Formula	Symmetry	System	Method	Remark	Energy of substitution [eV]
beta-AgAlO2	-	indium replacing silver, site fraction 1/8	LDA	doubtful: it includes the strain energy of another functional's geometry	-0.91
CaTi2O4	Cmcm	aluminum replacing titanium, site fraction 1/12	r2SCAN	-	0.21
SnSb4Te7	P-3m1	lead replacing antimony (site 1 of 2), site fraction 1/12	r²SCAN+rVV10	doubtful	-0.62
stannite Cu2CdGeTe4	-	platinum replacing cadmium, site fraction 1/4	PBEsol	-	0.79
A15 W3Si	Pm-3n	Al substituting for Si, 1 in 8	PET-OMAD-S (machine-learned potential)	-	0.19
MgO8Cl2	P2_1/c	fluorine replacing oxygen (site 4 of 4), site fraction 1/32	WC	doubtful: it includes the strain energy of another functional's geometry	-0.76
Sr2Pt3ZnGe4	C222	Sn substituting for Ge (site 3 of 3), 1 in 12	PET-MAD-S 1.6 (machine-learned potential)	-	-0.19
Rb2IrO2F4	C2/m	selenium replacing oxygen, site fraction 1/8	HSE06	doubtful: it includes the strain energy of another functional's geometry	1.93